DFT results

Crystal; Space group; Functional; Result
intermetallic ScZr2Pt2; No. 127; r²SCAN; "electronic density of states N(E_F) with SO coupling 0.78 per eV per atom; spin-orbit-corrected cohesive energy E_coh 6.08 eV atom⁻¹"
rhodium copper telluride (Rh2CuTe); No. 139; r²SCAN; electronic density of states N(E_F) with SO coupling 0.41 per eV per atom
ytterbium zinc osmium oxide (Yb2ZnOsO6); No. 12; r²SCAN; "nearest-neighbour Os–O distance 1.97 Å; nearest-neighbour Zn–O distance 2.03 Å; nearest-neighbour Yb–O distance 2.24 Å"
tantalum niobium carbide (TaNbC); No. 12; r²SCAN; "modulus of rigidity 132 GPa; modulus of elasticity in tension 337 GPa; Poisson ratio (ν) 0.28; calculated density 11.3 g cm⁻³; bulk modulus under hydrostatic loading 253 GPa; A^U 0.69"
Ce7BBr12; No. 148; r2SCAN+U; atomic volume 34.4 Å³ per atom
cesium platinum sulfide (CsPt2S3); No. 166; r2SCAN+rVV10; bulk elastic modulus 39 GPa
intermetallic La3Hf; No. 139; r²SCAN; "reflectance (λ = 450 nm) 70 %; reflectance (λ = 550 nm) 72 %; reflectance (λ = 633 nm) 70 %; reflectance (λ = 650 nm) 71 %"
intermetallic TaNi4Pd; No. 216; r²SCAN; calculated E_g (with SOC) 0.00 eV